Simulation summary

- β-Ga₂O₃, C on the O site paired with C on the O site, charge -2, on the O site with 3 Ga at 1.84 to 1.94 Å, atom: O with 4 Ga at 1.89 to 2.28 Å, 2.8 Å from the defect: r2SCAN ground-state Bader charge of O -1.32 e, Bader charge difference Δq of O (defective minus pristine crystal) -0.01 e
- α-quartz SiO2 in P3221, interstitial Cu, charge +1, atom: O with 2 Si at 1.66 to 1.67 Å and 1 Cu at 1.91 Å, 1.9 Å from the defect: r2SCAN ground-state Bader charge of O -1.58 e, Bader charge difference Δq of O (defective minus pristine crystal) 0.05 e
- baddeleyite (ZrO₂), N interstitial, in the q = +1 charge state: r2SCAN mean Bader charge per atom for 2 O atoms lying 1.5 Å from the defect center -0.95 e, Bader charge on a single Zr atom at 2.2 Å from the defect centre 2.58 e, Bader charge on a single O atom at 2.4 Å from the defect centre -1.27 e, Bader charge on a single Zr atom at 2.5 Å from the defect centre 2.67 e, Bader charge on a single O atom at 2.5 Å from the defect centre -1.28 e, Bader charge on a single O atom at 2.7 Å from the defect centre -1.34 e
- bare α-Al₂O₃ (0001) substrate, surface O atom (bonded to 3 Al, and to Ga of the adsorbate; level with the adsorbate-free surface's top heavy atom) beside intact adsorbed GaMe3, 0.73 nm⁻² coverage: r2SCAN on r2SCAN+rVV10 geometries (remark: at best metastable, as a reacted form is lower) Bader charge on O in the ground state -1.58 e, Bader charge on core-ionised O, counting the hole's positive charge -0.94 e